Relaxed structures from a DFT study of the Si-terminated fluorite CoSi2(111) / 4 atomic planes of hcp Ti(0001) / Si-terminated fluorite CoSi2(111) junction

They can include metastable forms and reference structures, such as a clean host or a free molecule. Learned potentials proposed many of the starting structures, and made any amorphous part.

One of the parted halves (28 Co, 56 Si and 48 Ti atoms, net moment 17.3 μB), relaxed in r2SCAN with the first 42 atoms held:
132
Lattice="10.0195 0 0 -5.0098 8.6772 0 0 0 46" pbc="T T F"
Si 0.255 0.087 33.993
Si 6.696 1.327 33.993
Si 3.117 2.566 33.993
Si -0.461 3.806 33.993
Si 5.98 5.046 33.993
Si 2.402 6.285 33.993
Si -1.177 7.525 33.993
Co 4.549 0.914 34.744
Co 0.97 2.153 34.744
Co 7.411 3.393 34.744
Co 3.833 4.632 34.744
Co 0.255 5.872 34.744
Co -3.324 7.112 34.744
Co 3.117 8.351 34.744
Si 2.402 0.5 35.495
Si 8.843 1.74 35.495
Si 5.264 2.98 35.495
Si 1.686 4.219 35.495
Si -1.892 5.459 35.495
Si 4.549 6.698 35.495
Si 0.97 7.938 35.495
Si 4.549 0.914 37.045
Si 0.97 2.153 37.045
Si 7.411 3.393 37.045
Si 3.833 4.632 37.045
Si 0.255 5.872 37.045
Si -3.324 7.112 37.045
Si 3.117 8.351 37.045
Co 2.402 0.5 37.796
Co 8.843 1.74 37.796
Co 5.264 2.98 37.796
Co 1.686 4.219 37.796
Co -1.892 5.459 37.796
Co 4.549 6.698 37.796
Co 0.97 7.938 37.796
Si 0.255 0.087 38.547
Si 6.696 1.327 38.547
Si 3.117 2.566 38.547
Si -0.461 3.806 38.547
Si 5.98 5.046 38.547
Si 2.402 6.285 38.547
Si -1.177 7.525 38.547
Ti -0.043 1.401 19.137
Ti 4.972 4.131 19.134
Ti -2.549 5.723 19.136
Ti 0.1 7.109 19.135
Ti 5.097 7.117 19.135
Ti -2.529 8.476 19.138
Ti 5.037 1.401 19.186
Ti 7.58 2.709 19.187
Ti 2.63 2.762 19.168
Ti -0.058 4.113 19.168
Ti 2.456 5.765 19.17
Ti 2.432 8.529 19.188
Ti 1.626 1.34 21.248
Ti 1.675 4.213 21.246
Ti 4.193 5.606 21.247
Ti -0.788 5.696 21.247
Ti 6.71 4.187 21.267
Ti 4.147 8.543 21.268
Ti -0.815 8.586 21.266
Ti 6.687 1.321 21.441
Ti 4.231 2.717 21.573
Ti -0.894 2.751 21.575
Ti -3.332 7.104 21.571
Ti 1.697 7.171 21.577
Ti 2.711 0.111 23.577
Ti -2.394 5.37 23.582
Ti 4.716 7.16 23.581
Ti 2.393 2.812 23.728
Ti 0.106 4.295 23.727
Ti 2.534 5.534 23.727
Ti 0.235 1.131 23.788
Ti 5.068 4.504 23.786
Ti -0.272 7.006 23.788
Ti 7.722 0.156 24.016
Ti 5.162 1.008 24.014
Ti 7.179 2.8 24.016
Ti -3.331 7.108 25.238
Ti -0.708 2.582 25.868
Ti 4.284 2.963 25.868
Ti 1.458 7.094 25.867
Ti 2.31 1.247 26.052
Ti 1.677 4.214 26.121
Ti -1.207 5.15 26.054
Ti 3.93 6.243 26.053
Ti 0.017 0.116 26.636
Ti 6.688 1.321 26.592
Ti 6.057 4.825 26.636
Ti -1.039 7.702 26.637
Si 4.453 1.092 27.923
Si 7.606 3.373 27.921
Si -3.331 7.106 27.884
Si 2.995 8.178 27.921
Si 0.915 2.211 28
Si 3.795 4.555 28
Si 0.326 5.877 28
Co 8.806 1.619 28.543
Co 5.371 3.008 28.543
Co 0.877 8.015 28.543
Co 2.343 0.506 28.581
Co -1.866 5.492 28.581
Co 4.557 6.645 28.581
Co 1.678 4.214 28.724
Si 0.237 0.042 29.43
Si 6.687 1.323 29.435
Si 3.133 2.562 29.434
Si -0.481 3.78 29.434
Si 6.012 5.054 29.43
Si 2.381 6.301 29.434
Si -1.215 7.549 29.43
Si 2.388 0.497 30.924
Si 8.832 1.715 30.903
Si 5.279 2.982 30.903
Si -1.894 5.463 30.924
Si 4.547 6.688 30.924
Si 0.95 7.949 30.903
Si 1.681 4.216 31.014
Co 0.246 0.082 31.688
Co 6.691 1.323 31.688
Co 3.133 2.559 31.686
Co -0.478 3.787 31.686
Co 5.979 5.039 31.688
Co 2.39 6.3 31.686
Co -1.18 7.526 31.688
Si 4.552 0.907 32.441
Si 0.974 2.145 32.441
Si 7.402 3.385 32.441
Si 3.831 4.637 32.441
Si 0.244 5.865 32.44
Si -3.327 7.108 32.445
Si 3.114 8.355 32.441

One of the parted halves (28 Co, 56 Si and 48 Ti atoms), relaxed in r2SCAN with the first 42 atoms held:
132
Lattice="10.0195 0 0 -5.0098 8.6772 0 0 0 46" pbc="T T F"
Si 2.147 0.413 6.5
Si 8.588 1.653 6.5
Si 5.01 2.892 6.5
Si 1.431 4.132 6.5
Si -2.147 5.372 6.5
Si 4.294 6.611 6.5
Si 0.716 7.851 6.5
Co 0 0 7.251
Co 6.441 1.24 7.251
Co 2.863 2.479 7.251
Co -0.716 3.719 7.251
Co 5.725 4.958 7.251
Co 2.147 6.198 7.251
Co -1.431 7.438 7.251
Si 4.294 0.826 8.002
Si 0.716 2.066 8.002
Si 7.157 3.306 8.002
Si 3.578 4.545 8.002
Si 0 5.785 8.002
Si -3.578 7.024 8.002
Si 2.863 8.264 8.002
Si 0 0 9.552
Si 6.441 1.24 9.552
Si 2.863 2.479 9.552
Si -0.716 3.719 9.552
Si 5.725 4.958 9.552
Si 2.147 6.198 9.552
Si -1.431 7.438 9.552
Co 4.294 0.826 10.303
Co 0.716 2.066 10.303
Co 7.157 3.306 10.303
Co 3.578 4.545 10.303
Co 0 5.785 10.303
Co -3.578 7.024 10.303
Co 2.863 8.264 10.303
Si 2.147 0.413 11.054
Si 8.588 1.653 11.054
Si 5.01 2.892 11.054
Si 1.431 4.132 11.054
Si -2.147 5.372 11.054
Si 4.294 6.611 11.054
Si 0.716 7.851 11.054
Si 4.313 0.834 12.603
Si 0.726 2.083 12.609
Si 7.155 3.296 12.603
Si 3.568 4.55 12.609
Si 0.011 5.779 12.609
Si -3.575 7.029 12.603
Si 2.857 8.28 12.603
Co 2.175 0.429 13.345
Co -2.144 5.351 13.345
Co 4.278 6.631 13.345
Co 8.593 1.662 13.355
Co 5.011 2.895 13.356
Co 1.436 4.138 13.426
Co 0.725 7.855 13.356
Si 0.025 0.024 14.085
Si 6.447 1.245 14.134
Si 2.879 2.48 14.139
Si -0.718 3.717 14.139
Si 5.705 4.971 14.085
Si 2.151 6.214 14.139
Si -1.419 7.416 14.085
Si 2.23 0.407 15.586
Si 8.615 1.672 15.611
Si 4.996 2.907 15.612
Si -2.187 5.319 15.587
Si 4.275 6.688 15.587
Si 0.727 7.834 15.612
Si 1.439 4.138 15.692
Co 0.129 0.07 16.402
Co 5.617 5.038 16.402
Co -1.429 7.307 16.402
Co 6.45 1.246 16.488
Co 2.957 2.417 16.536
Co -0.812 3.683 16.537
Co 2.17 6.314 16.538
Si -3.571 7.031 16.925
Si 4.354 0.641 16.993
Si 6.971 3.363 16.995
Si 3.011 8.411 16.994
Si 0.786 2.148 17.113
Si 3.488 4.567 17.113
Si 0.041 5.698 17.112
Ti 2.238 0.231 18.436
Ti -2.343 5.401 18.435
Ti 4.423 6.783 18.435
Ti -0.366 0.884 18.995
Ti 5.159 4.206 18.995
Ti -0.475 7.327 18.994
Ti 2.437 2.946 19.132
Ti -0.093 3.871 19.131
Ti 1.973 5.599 19.131
Ti 4.82 1.51 19.249
Ti 7.489 2.528 19.252
Ti 2.028 8.381 19.251
Ti -3.572 7.031 20.661
Ti 1.455 1.196 21.149
Ti -1.12 5.593 21.148
Ti 3.977 5.627 21.148
Ti 6.515 4.158 21.329
Ti 3.923 8.408 21.33
Ti -1.121 8.53 21.323
Ti 6.447 1.245 21.418
Ti -0.956 2.587 21.431
Ti 3.98 2.842 21.432
Ti 1.29 6.99 21.431
Ti 1.438 4.139 21.51
Ti -2.679 5.711 23.51
Ti 4.86 6.918 23.508
Ti -2.875 8.464 23.511
Ti 2.306 2.564 23.74
Ti -0.36 4.173 23.741
Ti 2.367 5.681 23.74
Ti -0.205 1.337 23.828
Ti 4.794 1.322 23.771
Ti 7.338 2.641 23.769
Ti 4.682 4.117 23.83
Ti -0.167 6.961 23.828
Ti 2.198 8.456 23.774
Ti -3.572 7.031 25.739
Ti 1.44 4.139 25.767
Ti 6.535 4.187 25.772
Ti 3.94 8.375 25.772
Ti -1.152 8.529 25.773
Ti 6.447 1.252 25.938
Ti 1.512 1.201 25.984
Ti -1.143 5.543 25.985
Ti 3.941 5.673 25.986
Ti -1.076 2.738 26.076
Ti 3.903 2.662 26.081
Ti 1.479 7.012 26.08

One of the parted halves (28 Co, 56 Si and 48 Ti atoms, net moment 14.2 μB), relaxed in r2SCAN with the first 42 atoms held:
132
Lattice="10.0195 0 0 -5.0098 8.6772 0 0 0 46" pbc="T T F"
Si 2.147 0.413 6.5
Si 8.588 1.653 6.5
Si 5.01 2.892 6.5
Si 1.431 4.132 6.5
Si -2.147 5.372 6.5
Si 4.294 6.611 6.5
Si 0.716 7.851 6.5
Co 0 0 7.251
Co 6.441 1.24 7.251
Co 2.863 2.479 7.251
Co -0.716 3.719 7.251
Co 5.725 4.958 7.251
Co 2.147 6.198 7.251
Co -1.431 7.438 7.251
Si 4.294 0.826 8.002
Si 0.716 2.066 8.002
Si 7.157 3.306 8.002
Si 3.578 4.545 8.002
Si 0 5.785 8.002
Si -3.578 7.024 8.002
Si 2.863 8.264 8.002
Si 0 0 9.552
Si 6.441 1.24 9.552
Si 2.863 2.479 9.552
Si -0.716 3.719 9.552
Si 5.725 4.958 9.552
Si 2.147 6.198 9.552
Si -1.431 7.438 9.552
Co 4.294 0.826 10.303
Co 0.716 2.066 10.303
Co 7.157 3.306 10.303
Co 3.578 4.545 10.303
Co 0 5.785 10.303
Co -3.578 7.024 10.303
Co 2.863 8.264 10.303
Si 2.147 0.413 11.054
Si 8.588 1.653 11.054
Si 5.01 2.892 11.054
Si 1.431 4.132 11.054
Si -2.147 5.372 11.054
Si 4.294 6.611 11.054
Si 0.716 7.851 11.054
Si 4.313 0.832 12.604
Si 0.726 2.084 12.61
Si 7.154 3.295 12.604
Si 3.569 4.549 12.61
Si 0.012 5.778 12.61
Si -3.575 7.029 12.603
Si 2.858 8.28 12.604
Co 2.175 0.429 13.345
Co -2.144 5.351 13.342
Co 4.278 6.631 13.345
Co 8.593 1.663 13.356
Co 5.011 2.893 13.355
Co 1.439 4.138 13.428
Co 0.727 7.854 13.355
Si 0.025 0.024 14.086
Si 6.448 1.244 14.138
Si 2.879 2.48 14.142
Si -0.717 3.716 14.137
Si 5.705 4.969 14.083
Si 2.151 6.216 14.145
Si -1.417 7.416 14.085
Si 2.234 0.409 15.586
Si 8.614 1.671 15.614
Si 4.997 2.902 15.612
Si -2.183 5.318 15.58
Si 4.272 6.688 15.586
Si 0.729 7.838 15.614
Si 1.438 4.138 15.695
Co 0.129 0.066 16.401
Co 5.619 5.032 16.395
Co -1.424 7.309 16.399
Co 6.448 1.246 16.493
Co 2.956 2.415 16.54
Co -0.805 3.689 16.53
Co 2.174 6.321 16.545
Si -3.568 7.028 16.904
Si 4.359 0.64 17.016
Si 6.979 3.36 16.996
Si 3.017 8.421 17.021
Si 0.772 2.147 17.122
Si 3.482 4.564 17.117
Si 0.051 5.703 17.122
Ti 2.222 0.237 18.41
Ti -2.333 5.412 18.406
Ti 4.437 6.745 18.413
Ti -0.323 0.82 19.016
Ti 5.174 4.195 18.974
Ti -0.516 7.319 19.004
Ti 2.435 2.916 19.135
Ti -0.111 3.858 19.139
Ti 7.535 2.461 19.233
Ti 1.995 5.608 19.163
Ti 4.868 1.518 19.277
Ti 1.99 8.39 19.267
Ti -3.534 6.998 20.572
Ti 1.503 1.203 21.212
Ti -1.081 5.546 21.203
Ti 3.98 5.609 21.228
Ti 6.571 4.131 21.258
Ti 3.897 8.359 21.334
Ti -1.109 8.499 21.34
Ti 3.984 2.839 21.445
Ti 6.472 1.25 21.486
Ti -0.947 2.55 21.468
Ti 1.439 4.114 21.48
Ti 1.283 7.006 21.459
Ti -2.748 5.646 23.573
Ti 4.759 7.032 23.702
Ti -2.758 8.501 23.686
Ti 2.241 2.673 23.832
Ti -0.275 4.18 23.817
Ti 4.758 4.161 23.812
Ti 2.298 5.599 23.817
Ti -0.229 7.035 23.839
Ti -0.234 1.262 23.855
Ti 4.77 1.267 23.854
Ti 7.289 2.722 23.853
Ti 2.266 8.493 23.884
Ti -3.568 7.032 25.839
Ti 6.467 4.215 25.942
Ti 1.468 1.221 26.021
Ti 3.946 2.744 26.049
Ti 1.413 4.153 26.022
Ti -1.149 5.583 25.959
Ti 3.939 5.632 26.012
Ti -1.097 8.493 26.008
Ti 3.961 8.454 26.029
Ti 6.441 1.275 26.072
Ti -1.049 2.684 26.072
Ti 1.401 7.02 26.06

One of the parted halves (28 Co and 56 Si atoms), relaxed in r2SCAN with the first 42 atoms held:
84
Lattice="10.0195 0 0 -5.0098 8.6772 0 0 0 46" pbc="T T F"
Si 0.255 0.087 33.993
Si 6.696 1.327 33.993
Si 3.117 2.566 33.993
Si -0.461 3.806 33.993
Si 5.98 5.046 33.993
Si 2.402 6.285 33.993
Si -1.177 7.525 33.993
Co 4.549 0.914 34.744
Co 0.97 2.153 34.744
Co 7.411 3.393 34.744
Co 3.833 4.632 34.744
Co 0.255 5.872 34.744
Co -3.324 7.112 34.744
Co 3.117 8.351 34.744
Si 2.402 0.5 35.495
Si 8.843 1.74 35.495
Si 5.264 2.98 35.495
Si 1.686 4.219 35.495
Si -1.892 5.459 35.495
Si 4.549 6.698 35.495
Si 0.97 7.938 35.495
Si 4.549 0.914 37.045
Si 0.97 2.153 37.045
Si 7.411 3.393 37.045
Si 3.833 4.632 37.045
Si 0.255 5.872 37.045
Si -3.324 7.112 37.045
Si 3.117 8.351 37.045
Co 2.402 0.5 37.796
Co 8.843 1.74 37.796
Co 5.264 2.98 37.796
Co 1.686 4.219 37.796
Co -1.892 5.459 37.796
Co 4.549 6.698 37.796
Co 0.97 7.938 37.796
Si 0.255 0.087 38.547
Si 6.696 1.327 38.547
Si 3.117 2.566 38.547
Si -0.461 3.806 38.547
Si 5.98 5.046 38.547
Si 2.402 6.285 38.547
Si -1.177 7.525 38.547
Si 4.541 0.91 28.034
Si 0.964 2.15 28.035
Si 7.405 3.389 28.036
Si 3.826 4.629 28.035
Si 0.248 5.868 28.035
Si -3.331 7.108 28.036
Si 3.111 8.347 28.036
Co 2.395 0.497 28.667
Co 8.836 1.737 28.666
Co 5.258 2.976 28.666
Co 1.68 4.216 28.667
Co -1.899 5.455 28.667
Co 4.542 6.695 28.666
Co 0.963 7.934 28.666
Si 0.249 0.083 29.4
Si 6.69 1.322 29.399
Si 3.112 2.562 29.4
Si -0.466 3.802 29.4
Si 5.974 5.041 29.4
Si 2.396 6.282 29.399
Si -1.182 7.521 29.4
Si 2.396 0.498 30.947
Si 8.837 1.737 30.947
Si 5.259 2.977 30.946
Si 1.681 4.217 30.947
Si -1.898 5.456 30.947
Si 4.543 6.696 30.947
Si 0.965 7.935 30.947
Co 0.25 0.085 31.701
Co 6.692 1.324 31.701
Co 3.114 2.564 31.701
Co -0.465 3.803 31.701
Co 5.976 5.043 31.701
Co 2.398 6.283 31.701
Co -1.181 7.522 31.702
Si 4.546 0.911 32.428
Si 0.968 2.151 32.428
Si 7.409 3.39 32.428
Si 3.83 4.63 32.428
Si 0.252 5.87 32.428
Si -3.327 7.109 32.428
Si 3.114 8.349 32.428
